compound & space group & method & N(E) within ~0.4 eV of E$_{F}$ [states/eV per atom] \\
\hline
CuIrMoNi & Pmmm, no. 47 & r2SCAN & 0.982 \\